Calculated properties

monoclinic ordered Hg0.5Zn0.25Cd0.25S [#6] (superlattice with a 2 + 2 repeat) was studied in r2SCAN, where its hole mass (harmonic mean over directions) equals 0.243 m_e. Within PBEsol, LiNaTaNbSe6 [Cm] (1 + 1 superlattice) is found to have a hole mass (harmonic mean over directions) of 0.671 m_e. monoclinic ordered Ba0.5Ca0.5ZnBiH [#6] (superlattice with a 1 + 1 repeat) was studied in GLLB-SC, where its hole mass (harmonic mean over directions) equals 0.068 m_e. β-CuCNS [#160] was studied in r2SCAN, where its hole mass (harmonic mean over directions) equals 0.702 m_e. Within r2SCAN, trigonal NaCuMnTeSe [#156] (superlattice with a 1 + 1 repeat) is found to have a hole mass (harmonic mean over directions) of 0.323 m_e and a largest spin moment on one atom of 4.341 μB. orthorhombic ordered CsAuTe0.5Se0.5 [#38] (superlattice with a 1 + 1 repeat) was studied in LDA, where its hole mass (harmonic mean over directions) equals 0.705 m_e. trigonal Ba2H2O2BrCl [#156] (superlattice with a 2 + 2 repeat) was studied in optPBE-vdW (remark: doubtful), where its hole mass (harmonic mean over directions) equals 2.232 m_e. Within r2SCAN, hexagonal RbZnP [#194] is found to have a hole mass (harmonic mean over directions) of 0.218 m_e, a shear modulus (Hill average) of 28.85 GPa, a Young's modulus (Hill average) of 70.09 GPa, an elastic constant C11 of 114.0 GPa, an elastic constant C12 of 30.35 GPa and an elastic constant C13 of 10.85 GPa. In2SeS [P2/m] (1 + 1 superlattice) was studied in HSE06, where its hole mass (harmonic mean over directions) equals 0.511 m_e and its median energy of the optical transitions equals 4.638 eV. orthorhombic SnSeS [#24] (superlattice with a 1 + 1 repeat) was studied in PBEsol+D3(BJ) (remark: doubtful), where its hole mass (harmonic mean over directions) equals 0.585 m_e.